With r2SCAN+U+rVV10, we obtain for WICl₂ in Cmcm a ΔEf of -0.73 eV atom⁻¹.